DFT results

Q: What does DFT (PBEsol) give for Y₃SiC (Pm-3m, No. 221)?
A: The cell volume per atom is 21.4 Å3/atom.

Task: estimate the r2SCAN+rVV10 result for CO₂ (Cmce, No. 64).
Answer: compression modulus 12 GPa
When CO2 (I, Pa-3) is measured, the bulk modulus is 6.1 GPa.

Task: estimate the rev-vdW-DF2+U+SOC result for NiMnS₂O₈ (P-3m1, No. 164).
Answer: net spin moment 0.58 μ_B/atom

Task: estimate the PET-MAD-S 1.6 (machine-learned potential) result for AlGa₆Sb₃As₄ (Imm2, No. 44) (remark: without LO-TO splitting).
Answer: highest optical phonon frequency at Γ 364 1/cm

Task: estimate the DFT (LDA) result for Zr3Co2Cu3 (P-62m).
Answer: density of states N(E) averaged over approximately EF ± 0.2 eV 0.921 states/eV per atom

Q: What does DFT (PBEsol) give for Al₄Fe₃Mn₂ (P-3m1, No. 164)?
A: The frequency of the lowest Γ-point optical mode (negative values denote imaginary frequencies) is 137.6 1/cm.

Task: estimate the hybrid DFT (HSE06) result for R-Nb2O5 (C2/m).
Answer: computed min. direct gap 4.509 eV and mh* (harmonic average over directions) 1.874 m0
Experimentally, Nb2O5 (orthorhombic, Pbam) has a band gap of 3.5 eV.

Task: estimate the DFT (r2SCAN) result for NbLi₃O₈ (I-42m, No. 121).
Answer: Hill shear modulus 30.62 GPa, aggregate Young's modulus Y (VRH) 77.78 GPa, single-crystal elastic constant C11 145.3 GPa, single-crystal elastic constant C12 23.83 GPa and single-crystal elastic constant C13 26.25 GPa